Relaxed structures from a DFT study of the etch step (*Ge)2GeF2 + HF(g) + NH3(g) → (*Ge)GeF3 + *GeH + NH3(g) (HF breaking the Ge-Ge back bond, with NH3 as the proton's relay; once the site has reacted with 1 HF) on Ge(100)-(2×1), with one H on each dimer atom

They can include metastable forms, forms that only their symmetry keeps from distorting, and reference structures, such as a clean host or a free molecule. Many lattices were held, and may come from another functional. Learned potentials proposed many of the starting structures, and made any amorphous part.

A slab (3 F, 56 Ge, 28 H and 1 N atoms), relaxed in r2SCAN+rVV10 with the first 32 atoms held:
88
Lattice="11.3135 0 0 0 11.3135 0 0 0 27.5" pbc="T T F"
H 3.677 0.849 6.007
H 9.331 0.846 6
H 4.808 1.98 6.007
H 10.467 1.982 6
H 0.846 3.674 6
H 6.505 3.677 6.007
H 1.982 4.811 6
H 7.637 4.808 6.007
H 3.674 6.503 6
H 9.334 6.505 6.007
H 4.811 7.639 6
H 10.465 7.637 6.007
H 0.849 9.334 6.007
H 6.503 9.331 6
H 1.98 10.465 6.007
H 7.639 10.467 6
Ge 2.828 0 6.937
Ge 8.485 0 6.937
Ge 0 2.828 6.937
Ge 5.657 2.828 6.937
Ge 2.828 5.657 6.937
Ge 8.485 5.657 6.937
Ge 0 8.485 6.937
Ge 5.657 8.485 6.937
Ge 1.414 1.414 8.352
Ge 7.071 1.414 8.352
Ge 4.243 4.243 8.352
Ge 9.899 4.243 8.352
Ge 1.414 7.071 8.352
Ge 7.071 7.071 8.352
Ge 4.243 9.899 8.352
Ge 9.899 9.899 8.352
Ge 11.292 0.025 9.761
Ge 2.825 2.845 9.768
Ge 8.516 2.801 9.765
Ge 0.007 5.641 9.76
Ge 5.628 5.683 9.762
Ge 2.848 8.463 9.765
Ge 8.468 8.488 9.764
Ge 5.67 11.309 9.757
Ge 4.269 1.433 11.133
Ge 7.071 4.246 11.082
Ge 9.882 7.048 11.131
Ge 1.413 9.903 11.092
Ge 1.41 4.245 11.224
Ge 7.067 9.901 11.213
Ge 9.918 1.423 11.27
Ge 4.229 7.058 11.267
Ge 2.831 0.004 12.463
Ge 5.712 2.856 12.512
Ge 8.465 5.603 12.512
Ge 11.31 8.487 12.46
Ge 0.04 2.855 12.721
Ge 2.776 5.649 12.715
Ge 5.645 8.515 12.677
Ge 8.479 11.291 12.671
Ge 1.509 1.342 14.026
Ge 7.041 1.447 14.008
Ge 4.228 4.103 14.002
Ge 9.864 4.306 14.048
Ge 7.197 7.094 13.974
Ge 1.312 7.16 14.037
Ge 9.972 9.84 13.994
Ge 4.16 9.971 14.01
Ge 5.574 5.747 15.197
Ge 5.173 0.489 15.261
Ge 3.388 2.226 15.321
Ge 10.769 6.202 15.311
Ge 9.034 7.996 15.293
Ge 2.282 9.037 15.275
Ge 0.515 10.801 15.262
Ge 8.52 2.794 15.401
F 1.475 4.288 15.72
F 4.386 6.998 15.68
H 9.484 1.839 16.139
H 7.718 3.561 16.468
H 2.011 4.775 16.483
H 5.575 0.082 16.7
H 8.578 8.402 16.714
H 2.617 8.708 16.75
H 0.122 11.175 16.712
H 3.103 2.536 16.804
F 5.947 5.244 16.848
H 11.049 5.928 16.804
H 3.168 6.302 17.066
N 2.751 5.466 17.475
H 3.523 4.912 17.837
H 2.166 5.742 18.256

A slab (3 F, 56 Ge, 28 H and 1 N atoms), relaxed in r2SCAN+rVV10 with the first 32 atoms held:
88
Lattice="11.3135 0 0 0 11.3135 0 0 0 27.5" pbc="T T F"
H 3.677 0.849 6.007
H 9.331 0.846 6
H 4.808 1.98 6.007
H 10.467 1.982 6
H 0.846 3.674 6
H 6.505 3.677 6.007
H 1.982 4.811 6
H 7.637 4.808 6.007
H 3.674 6.503 6
H 9.334 6.505 6.007
H 4.811 7.639 6
H 10.465 7.637 6.007
H 0.849 9.334 6.007
H 6.503 9.331 6
H 1.98 10.465 6.007
H 7.639 10.467 6
Ge 2.828 0 6.937
Ge 8.485 0 6.937
Ge 0 2.828 6.937
Ge 5.657 2.828 6.937
Ge 2.828 5.657 6.937
Ge 8.485 5.657 6.937
Ge 0 8.485 6.937
Ge 5.657 8.485 6.937
Ge 1.414 1.414 8.352
Ge 7.071 1.414 8.352
Ge 4.243 4.243 8.352
Ge 9.899 4.243 8.352
Ge 1.414 7.071 8.352
Ge 7.071 7.071 8.352
Ge 4.243 9.899 8.352
Ge 9.899 9.899 8.352
Ge 5.671 0.001 9.763
Ge 11.29 0.023 9.761
Ge 2.831 2.844 9.765
Ge 8.511 2.8 9.763
Ge 0.004 5.643 9.762
Ge 5.63 5.683 9.764
Ge 2.852 8.46 9.76
Ge 8.468 8.487 9.768
Ge 4.276 1.447 11.149
Ge 7.079 4.25 11.086
Ge 9.873 7.039 11.143
Ge 1.413 9.895 11.084
Ge 1.424 4.249 11.212
Ge 7.062 9.899 11.213
Ge 9.9 1.413 11.265
Ge 4.247 7.082 11.268
Ge 5.705 2.899 12.539
Ge 8.431 5.621 12.537
Ge 11.308 8.484 12.46
Ge 2.836 11.305 12.451
Ge 0.031 2.852 12.678
Ge 2.794 5.666 12.695
Ge 5.683 8.507 12.7
Ge 8.465 11.278 12.686
Ge 1.468 1.311 13.977
Ge 7.014 1.458 14.028
Ge 4.245 4.185 14.04
Ge 9.871 4.307 14.024
Ge 7.093 7.004 14.045
Ge 1.325 7.155 14.023
Ge 9.962 9.809 14.012
Ge 4.153 9.954 14.01
Ge 5.1 0.525 15.255
Ge 3.306 2.279 15.251
Ge 8.716 2.618 15.347
Ge 10.776 6.198 15.293
Ge 8.989 7.95 15.273
Ge 2.296 9.008 15.291
Ge 0.524 10.768 15.257
Ge 5.524 5.725 15.507
H 9.776 1.521 15.621
F 4.771 7.237 16.051
F 6.885 5.155 16.554
H 5.468 0.194 16.738
H 2.916 2.605 16.714
H 11.168 5.818 16.74
H 8.651 8.349 16.729
H 0.158 11.172 16.707
H 8.292 3.086 16.759
H 2.633 8.672 16.755
F 4.451 4.957 16.995
H 5.081 3.94 17.602
H 5.455 2.206 17.686
H 6.67 3.346 17.691
N 5.729 3.126 18.032
H 5.717 3.132 19.047

A slab (3 F, 56 Ge, 28 H and 1 N atoms), relaxed in r2SCAN+rVV10 with the first 32 atoms held:
88
Lattice="11.3135 0 0 0 11.3135 0 0 0 27.5" pbc="T T F"
H 3.677 0.849 6.007
H 9.331 0.846 6
H 4.808 1.98 6.007
H 10.467 1.982 6
H 0.846 3.674 6
H 6.505 3.677 6.007
H 1.982 4.811 6
H 7.637 4.808 6.007
H 3.674 6.503 6
H 9.334 6.505 6.007
H 4.811 7.639 6
H 10.465 7.637 6.007
H 0.849 9.334 6.007
H 6.503 9.331 6
H 1.98 10.465 6.007
H 7.639 10.467 6
Ge 2.828 0 6.937
Ge 8.485 0 6.937
Ge 0 2.828 6.937
Ge 5.657 2.828 6.937
Ge 2.828 5.657 6.937
Ge 8.485 5.657 6.937
Ge 0 8.485 6.937
Ge 5.657 8.485 6.937
Ge 1.414 1.414 8.352
Ge 7.071 1.414 8.352
Ge 4.243 4.243 8.352
Ge 9.899 4.243 8.352
Ge 1.414 7.071 8.352
Ge 7.071 7.071 8.352
Ge 4.243 9.899 8.352
Ge 9.899 9.899 8.352
Ge 11.29 0.025 9.762
Ge 2.833 2.843 9.763
Ge 8.511 2.804 9.769
Ge 11.31 5.645 9.755
Ge 5.628 5.686 9.767
Ge 2.856 8.459 9.764
Ge 8.47 8.48 9.764
Ge 5.674 11.309 9.757
Ge 4.286 1.443 11.14
Ge 7.07 4.249 11.096
Ge 9.865 7.032 11.147
Ge 1.414 9.898 11.085
Ge 1.419 4.253 11.191
Ge 7.063 9.889 11.201
Ge 9.901 1.412 11.27
Ge 4.242 7.073 11.278
Ge 2.836 0.009 12.448
Ge 11.303 8.481 12.45
Ge 5.713 2.875 12.544
Ge 8.434 5.604 12.559
Ge 0.04 2.866 12.668
Ge 2.772 5.654 12.685
Ge 5.673 8.523 12.701
Ge 8.457 11.267 12.674
Ge 1.47 1.325 13.983
Ge 7.048 1.452 14.036
Ge 4.227 4.169 13.996
Ge 9.881 4.29 14.043
Ge 7.157 7.079 14.044
Ge 1.326 7.163 14.006
Ge 9.977 9.824 13.996
Ge 4.147 9.972 14.003
Ge 3.328 2.279 15.249
F 4.255 7.097 15.221
Ge 5.126 0.526 15.251
H 9.927 1.397 15.342
Ge 8.838 2.504 15.322
Ge 5.522 5.768 15.279
Ge 10.799 6.19 15.29
Ge 9.047 7.973 15.299
Ge 2.3 9.009 15.278
Ge 0.535 10.772 15.255
F 6.92 4.365 15.733
H 5.47 0.196 16.74
H 2.974 2.656 16.719
H 11.188 5.827 16.744
H 8.663 8.363 16.747
H 2.638 8.675 16.745
H 0.142 11.177 16.699
H 8.578 2.771 16.823
H 6.454 3.649 16.854
F 5.3 5.735 17.062
H 5.506 2.326 17.489
N 5.925 3.228 17.722
H 5.209 3.931 17.919
H 6.553 3.127 18.513

A slab (3 F, 56 Ge, 28 H and 1 N atoms), relaxed in r2SCAN+rVV10 with the first 32 atoms held:
88
Lattice="11.3135 0 0 0 11.3135 0 0 0 27.5" pbc="T T F"
H 3.677 0.849 6.007
H 9.331 0.846 6
H 4.808 1.98 6.007
H 10.467 1.982 6
H 0.846 3.674 6
H 6.505 3.677 6.007
H 1.982 4.811 6
H 7.637 4.808 6.007
H 3.674 6.503 6
H 9.334 6.505 6.007
H 4.811 7.639 6
H 10.465 7.637 6.007
H 0.849 9.334 6.007
H 6.503 9.331 6
H 1.98 10.465 6.007
H 7.639 10.467 6
Ge 2.828 0 6.937
Ge 8.485 0 6.937
Ge 0 2.828 6.937
Ge 5.657 2.828 6.937
Ge 2.828 5.657 6.937
Ge 8.485 5.657 6.937
Ge 0 8.485 6.937
Ge 5.657 8.485 6.937
Ge 1.414 1.414 8.352
Ge 7.071 1.414 8.352
Ge 4.243 4.243 8.352
Ge 9.899 4.243 8.352
Ge 1.414 7.071 8.352
Ge 7.071 7.071 8.352
Ge 4.243 9.899 8.352
Ge 9.899 9.899 8.352
Ge 5.674 11.303 9.743
Ge 11.29 0.023 9.761
Ge 2.822 2.848 9.762
Ge 8.515 2.803 9.764
Ge 11.312 5.644 9.78
Ge 5.633 5.682 9.764
Ge 2.855 8.459 9.761
Ge 8.467 8.49 9.769
Ge 4.251 1.401 11.1
Ge 7.046 4.218 11.09
Ge 1.412 9.892 11.081
Ge 1.439 4.264 11.234
Ge 9.847 7.043 11.165
Ge 7.083 9.929 11.213
Ge 9.906 1.419 11.268
Ge 4.249 7.073 11.269
Ge 5.68 2.795 12.479
Ge 0.009 8.475 12.458
Ge 2.824 11.307 12.453
Ge 8.421 5.561 12.556
Ge 0.046 2.849 12.681
Ge 2.831 5.664 12.734
Ge 5.639 8.577 12.67
Ge 8.477 11.307 12.713
Ge 1.519 1.362 13.998
Ge 7.008 1.464 14.05
Ge 4.274 4.088 13.973
Ge 9.89 4.288 14.035
Ge 1.358 7.176 14.035
Ge 7.215 7.186 13.975
Ge 10.029 9.865 13.99
Ge 4.163 10.016 14.036
H 5.367 4.808 14.797
Ge 5.136 0.528 15.339
Ge 3.364 2.278 15.315
Ge 10.814 6.193 15.28
Ge 9.11 8.022 15.281
Ge 2.303 9.048 15.298
Ge 0.555 10.83 15.258
Ge 8.429 2.915 15.401
F 4.019 6.58 15.856
Ge 5.756 6.806 15.907
H 7.593 3.889 16.246
H 9.262 2.04 16.363
H 2.885 2.704 16.717
H 11.167 5.821 16.738
F 5.757 8.381 16.672
H 8.67 8.372 16.717
H 0.136 11.22 16.695
H 5.494 0.054 16.757
H 2.637 8.722 16.764
F 6.194 5.79 17.258
N 5.604 2.813 17.687
H 5.599 3.83 17.695
H 6.493 2.533 18.089
H 4.887 2.505 18.335

A slab (3 F, 56 Ge, 28 H and 1 N atoms), relaxed in r2SCAN+rVV10 with the first 32 atoms held:
88
Lattice="11.3135 0 0 0 11.3135 0 0 0 27.5" pbc="T T F"
H 3.677 0.849 6.007
H 9.331 0.846 6
H 4.808 1.98 6.007
H 10.467 1.982 6
H 0.846 3.674 6
H 6.505 3.677 6.007
H 1.982 4.811 6
H 7.637 4.808 6.007
H 3.674 6.503 6
H 9.334 6.505 6.007
H 4.811 7.639 6
H 10.465 7.637 6.007
H 0.849 9.334 6.007
H 6.503 9.331 6
H 1.98 10.465 6.007
H 7.639 10.467 6
Ge 2.828 0 6.937
Ge 8.485 0 6.937
Ge 0 2.828 6.937
Ge 5.657 2.828 6.937
Ge 2.828 5.657 6.937
Ge 8.485 5.657 6.937
Ge 0 8.485 6.937
Ge 5.657 8.485 6.937
Ge 1.414 1.414 8.352
Ge 7.071 1.414 8.352
Ge 4.243 4.243 8.352
Ge 9.899 4.243 8.352
Ge 1.414 7.071 8.352
Ge 7.071 7.071 8.352
Ge 4.243 9.899 8.352
Ge 9.899 9.899 8.352
Ge 11.287 0.022 9.763
Ge 2.826 2.845 9.765
Ge 8.512 2.798 9.766
Ge 0.006 5.643 9.757
Ge 5.629 5.688 9.761
Ge 2.85 8.467 9.766
Ge 8.468 8.489 9.768
Ge 5.673 11.306 9.76
Ge 4.267 1.432 11.132
Ge 7.067 4.246 11.08
Ge 9.882 7.046 11.133
Ge 1.41 9.901 11.094
Ge 1.413 4.247 11.213
Ge 7.07 9.904 11.225
Ge 9.888 1.395 11.273
Ge 4.255 7.087 11.27
Ge 2.828 0.004 12.463
Ge 5.709 2.854 12.512
Ge 8.456 5.604 12.511
Ge 11.308 8.484 12.466
Ge 0.022 2.835 12.671
Ge 2.796 5.671 12.679
Ge 5.666 8.539 12.717
Ge 8.456 11.273 12.725
Ge 1.474 1.342 13.995
Ge 4.216 4.122 13.975
Ge 9.866 4.275 14.008
Ge 7.21 7.086 14.004
Ge 1.341 7.155 14.014
Ge 9.97 9.806 14.031
Ge 4.154 10.004 14.039
Ge 7.004 1.454 14.051
Ge 5.573 5.732 15.198
Ge 5.105 0.552 15.311
Ge 3.312 2.288 15.296
Ge 10.822 6.142 15.267
Ge 9.086 7.927 15.326
Ge 2.279 9.032 15.28
Ge 0.515 10.798 15.264
Ge 8.548 2.768 15.399
F 4.338 6.917 15.735
F 7.057 9.875 15.687
H 9.534 1.774 16.053
H 7.828 3.527 16.527
H 6.554 9.359 16.462
H 2.907 2.74 16.718
H 11.226 5.741 16.706
H 0.142 11.191 16.714
H 5.384 0.272 16.803
F 6.106 5.309 16.824
H 8.774 8.215 16.807
H 2.611 8.7 16.754
H 5.105 8.11 17.021
N 5.854 8.653 17.454
H 6.447 7.997 17.952
H 5.44 9.285 18.13

A slab (3 F, 56 Ge, 28 H and 1 N atoms), relaxed in r2SCAN+rVV10 with the first 32 atoms held:
88
Lattice="11.3135 0 0 0 11.3135 0 0 0 27.5" pbc="T T F"
H 3.677 0.849 6.007
H 9.331 0.846 6
H 4.808 1.98 6.007
H 10.467 1.982 6
H 0.846 3.674 6
H 6.505 3.677 6.007
H 1.982 4.811 6
H 7.637 4.808 6.007
H 3.674 6.503 6
H 9.334 6.505 6.007
H 4.811 7.639 6
H 10.465 7.637 6.007
H 0.849 9.334 6.007
H 6.503 9.331 6
H 1.98 10.465 6.007
H 7.639 10.467 6
Ge 2.828 0 6.937
Ge 8.485 0 6.937
Ge 0 2.828 6.937
Ge 5.657 2.828 6.937
Ge 2.828 5.657 6.937
Ge 8.485 5.657 6.937
Ge 0 8.485 6.937
Ge 5.657 8.485 6.937
Ge 1.414 1.414 8.352
Ge 7.071 1.414 8.352
Ge 4.243 4.243 8.352
Ge 9.899 4.243 8.352
Ge 1.414 7.071 8.352
Ge 7.071 7.071 8.352
Ge 4.243 9.899 8.352
Ge 9.899 9.899 8.352
Ge 11.29 0.017 9.764
Ge 8.513 2.799 9.767
Ge 2.826 2.851 9.762
Ge 0.002 5.645 9.761
Ge 5.624 5.685 9.76
Ge 2.846 8.466 9.767
Ge 8.478 8.484 9.767
Ge 5.677 11.306 9.759
Ge 4.27 1.438 11.122
Ge 7.066 4.249 11.079
Ge 1.407 9.895 11.103
Ge 1.41 4.249 11.214
Ge 9.885 7.047 11.15
Ge 7.083 9.901 11.214
Ge 9.904 1.404 11.271
Ge 4.239 7.073 11.269
Ge 2.827 0.02 12.445
Ge 5.712 2.854 12.508
Ge 8.437 5.613 12.519
Ge 0.006 8.472 12.498
Ge 0.027 2.848 12.684
Ge 2.778 5.665 12.7
Ge 5.662 8.531 12.682
Ge 8.478 11.273 12.709
Ge 1.476 1.333 14.006
Ge 7.026 1.455 14.034
Ge 4.226 4.122 13.979
Ge 9.854 4.295 14.011
Ge 7.178 7.1 14.015
Ge 9.982 9.812 14.048
Ge 4.156 9.995 13.985
Ge 1.342 7.155 14.082
Ge 5.585 5.703 15.231
Ge 5.133 0.516 15.278
Ge 3.342 2.262 15.293
Ge 10.778 6.153 15.31
Ge 2.322 9.057 15.291
Ge 0.535 10.79 15.293
Ge 8.617 2.71 15.391
Ge 9.048 7.953 15.351
H 9.66 1.666 15.857
F 4.39 6.786 15.998
H 7.994 3.342 16.641
H 5.489 0.127 16.731
H 2.972 2.682 16.735
F 6.247 5.024 16.708
H 11.093 5.65 16.732
H 2.803 8.828 16.73
H 0.173 11.196 16.735
H 8.622 8.319 16.784
H 2.908 6.56 17.404
F 0.321 8.159 17.455
H 1.055 7.526 17.736
N 2.176 6.57 18.114
H 1.844 5.618 18.228
H 2.618 6.84 18.987

A slab (3 F, 56 Ge, 28 H and 1 N atoms), relaxed in r2SCAN+rVV10 with the first 32 atoms held:
88
Lattice="11.3135 0 0 0 11.3135 0 0 0 27.5" pbc="T T F"
H 3.677 0.849 6.007
H 9.331 0.846 6
H 4.808 1.98 6.007
H 10.467 1.982 6
H 0.846 3.674 6
H 6.505 3.677 6.007
H 1.982 4.811 6
H 7.637 4.808 6.007
H 3.674 6.503 6
H 9.334 6.505 6.007
H 4.811 7.639 6
H 10.465 7.637 6.007
H 0.849 9.334 6.007
H 6.503 9.331 6
H 1.98 10.465 6.007
H 7.639 10.467 6
Ge 2.828 0 6.937
Ge 8.485 0 6.937
Ge 0 2.828 6.937
Ge 5.657 2.828 6.937
Ge 2.828 5.657 6.937
Ge 8.485 5.657 6.937
Ge 0 8.485 6.937
Ge 5.657 8.485 6.937
Ge 1.414 1.414 8.352
Ge 7.071 1.414 8.352
Ge 4.243 4.243 8.352
Ge 9.899 4.243 8.352
Ge 1.414 7.071 8.352
Ge 7.071 7.071 8.352
Ge 4.243 9.899 8.352
Ge 9.899 9.899 8.352
Ge 5.67 0.004 9.753
Ge 11.288 0.023 9.763
Ge 2.829 2.845 9.768
Ge 8.509 2.802 9.767
Ge 0.014 5.638 9.761
Ge 5.63 5.681 9.763
Ge 2.846 8.462 9.763
Ge 8.471 8.487 9.765
Ge 4.273 1.438 11.141
Ge 7.063 4.241 11.093
Ge 9.885 7.041 11.131
Ge 1.413 9.9 11.089
Ge 1.423 4.244 11.228
Ge 7.076 9.921 11.199
Ge 9.9 1.414 11.27
Ge 4.238 7.069 11.265
Ge 2.828 0.004 12.455
Ge 5.708 2.856 12.542
Ge 8.454 5.608 12.513
Ge 0 8.481 12.46
Ge 0.023 2.852 12.693
Ge 2.806 5.649 12.718
Ge 5.643 8.562 12.65
Ge 8.462 11.291 12.701
Ge 7.176 7.14 13.931
Ge 1.494 1.345 13.996
Ge 9.843 4.286 14.042
Ge 1.33 7.152 14.027
Ge 9.983 9.828 14.007
Ge 4.16 9.993 14.018
Ge 7.017 1.45 14.065
Ge 4.251 4.122 14.054
Ge 5.671 5.746 15.218
Ge 5.129 0.508 15.324
Ge 3.336 2.246 15.336
Ge 10.777 6.182 15.287
Ge 9.03 7.975 15.289
Ge 2.303 9.016 15.279
Ge 0.539 10.789 15.255
Ge 8.626 2.681 15.423
H 9.699 1.631 15.804
F 4.492 6.749 16.103
F 6.625 5.268 16.619
H 2.848 2.636 16.744
H 8.045 3.272 16.706
H 11.145 5.825 16.747
H 8.596 8.339 16.726
H 2.65 8.677 16.744
H 0.158 11.168 16.706
H 5.488 0.067 16.754
F 5.463 2.765 17.322
H 5.093 3.58 17.788
H 4.213 5.504 17.838
N 4.579 4.813 18.49
H 5.398 5.235 18.915
H 3.888 4.656 19.214

A slab (3 F, 56 Ge, 28 H and 1 N atoms), relaxed in r2SCAN+rVV10 with the first 32 atoms held:
88
Lattice="11.3135 0 0 0 11.3135 0 0 0 27.5" pbc="T T F"
H 3.677 0.849 6.007
H 9.331 0.846 6
H 4.808 1.98 6.007
H 10.467 1.982 6
H 0.846 3.674 6
H 6.505 3.677 6.007
H 1.982 4.811 6
H 7.637 4.808 6.007
H 3.674 6.503 6
H 9.334 6.505 6.007
H 4.811 7.639 6
H 10.465 7.637 6.007
H 0.849 9.334 6.007
H 6.503 9.331 6
H 1.98 10.465 6.007
H 7.639 10.467 6
Ge 2.828 0 6.937
Ge 8.485 0 6.937
Ge 0 2.828 6.937
Ge 5.657 2.828 6.937
Ge 2.828 5.657 6.937
Ge 8.485 5.657 6.937
Ge 0 8.485 6.937
Ge 5.657 8.485 6.937
Ge 1.414 1.414 8.352
Ge 7.071 1.414 8.352
Ge 4.243 4.243 8.352
Ge 9.899 4.243 8.352
Ge 1.414 7.071 8.352
Ge 7.071 7.071 8.352
Ge 4.243 9.899 8.352
Ge 9.899 9.899 8.352
Ge 11.292 0.026 9.762
Ge 2.824 2.845 9.768
Ge 8.516 2.802 9.766
Ge 0.007 5.64 9.76
Ge 5.627 5.683 9.761
Ge 2.847 8.464 9.766
Ge 8.469 8.487 9.764
Ge 5.67 11.308 9.756
Ge 4.267 1.431 11.133
Ge 7.069 4.246 11.082
Ge 9.88 7.044 11.132
Ge 1.412 9.903 11.093
Ge 1.411 4.244 11.225
Ge 7.067 9.901 11.211
Ge 9.921 1.427 11.271
Ge 4.229 7.06 11.267
Ge 2.828 0.005 12.465
Ge 5.709 2.856 12.51
Ge 8.46 5.603 12.515
Ge 11.308 8.485 12.46
Ge 0.041 2.859 12.725
Ge 2.776 5.65 12.715
Ge 5.645 8.516 12.677
Ge 8.48 11.293 12.666
Ge 1.506 1.342 14.03
Ge 7.04 1.446 14.005
Ge 4.227 4.103 14.003
Ge 7.19 7.095 13.976
Ge 1.311 7.162 14.037
Ge 9.97 9.84 13.99
Ge 4.159 9.971 14.009
Ge 9.861 4.31 14.052
Ge 5.58 5.739 15.203
Ge 5.174 0.487 15.262
Ge 3.388 2.222 15.321
Ge 10.761 6.212 15.309
Ge 9.026 8.004 15.291
Ge 2.282 9.037 15.277
Ge 0.512 10.798 15.262
Ge 8.539 2.77 15.398
F 1.421 4.237 15.705
F 4.391 6.976 15.725
H 9.526 1.786 16.065
H 7.77 3.497 16.514
H 1.953 4.734 16.466
H 5.572 0.084 16.702
H 8.579 8.409 16.715
H 2.617 8.705 16.75
H 0.113 11.17 16.71
H 3.104 2.535 16.803
F 5.995 5.214 16.835
H 11.049 5.937 16.8
H 3.183 6.214 17.005
N 2.688 5.438 17.447
H 3.394 4.858 17.891
H 2.084 5.813 18.171

A slab (3 F, 56 Ge and 25 H atoms), relaxed in r2SCAN+rVV10 with the first 32 atoms held:
84
Lattice="11.3135 0 0 0 11.3135 0 0 0 27.5" pbc="T T F"
H 3.677 0.849 6.007
H 9.331 0.846 6
H 4.808 1.98 6.007
H 10.467 1.982 6
H 0.846 3.674 6
H 6.505 3.677 6.007
H 1.982 4.811 6
H 7.637 4.808 6.007
H 3.674 6.503 6
H 9.334 6.505 6.007
H 4.811 7.639 6
H 10.465 7.637 6.007
H 0.849 9.334 6.007
H 6.503 9.331 6
H 1.98 10.465 6.007
H 7.639 10.467 6
Ge 2.828 0 6.937
Ge 8.485 0 6.937
Ge 0 2.828 6.937
Ge 5.657 2.828 6.937
Ge 2.828 5.657 6.937
Ge 8.485 5.657 6.937
Ge 0 8.485 6.937
Ge 5.657 8.485 6.937
Ge 1.414 1.414 8.352
Ge 7.071 1.414 8.352
Ge 4.243 4.243 8.352
Ge 9.899 4.243 8.352
Ge 1.414 7.071 8.352
Ge 7.071 7.071 8.352
Ge 4.243 9.899 8.352
Ge 9.899 9.899 8.352
Ge 5.674 11.302 9.742
Ge 11.291 0.024 9.761
Ge 2.818 2.849 9.764
Ge 8.517 2.804 9.763
Ge 11.31 5.644 9.781
Ge 5.632 5.684 9.763
Ge 2.854 8.461 9.761
Ge 8.468 8.486 9.769
Ge 4.25 1.401 11.098
Ge 7.051 4.222 11.085
Ge 1.409 9.89 11.083
Ge 1.431 4.263 11.239
Ge 9.845 7.038 11.169
Ge 7.083 9.925 11.208
Ge 9.912 1.422 11.267
Ge 4.248 7.076 11.267
Ge 5.688 2.794 12.465
Ge 0.006 8.472 12.46
Ge 2.822 11.308 12.456
Ge 8.415 5.561 12.565
Ge 0.034 2.855 12.701
Ge 2.826 5.667 12.729
Ge 5.644 8.572 12.671
Ge 8.485 11.299 12.697
Ge 4.275 4.086 13.949
Ge 1.511 1.355 14.006
Ge 7.015 1.449 14.021
Ge 1.348 7.169 14.037
Ge 7.208 7.183 13.982
Ge 10.029 9.864 13.988
Ge 4.148 9.996 14.036
Ge 9.86 4.283 14.067
H 5.365 4.797 14.784
Ge 5.141 0.516 15.302
Ge 3.371 2.278 15.294
Ge 10.798 6.198 15.292
Ge 9.098 8.033 15.286
Ge 2.292 9.036 15.311
Ge 0.549 10.824 15.27
Ge 8.418 2.864 15.426
F 4.014 6.585 15.804
Ge 5.753 6.784 15.903
H 9.289 1.961 16.324
H 7.538 3.744 16.33
H 5.517 0.133 16.747
H 2.984 2.706 16.725
F 5.755 8.357 16.671
H 8.654 8.395 16.717
H 0.122 11.214 16.702
H 11.159 5.841 16.751
H 2.637 8.712 16.774
F 6.178 5.732 17.212
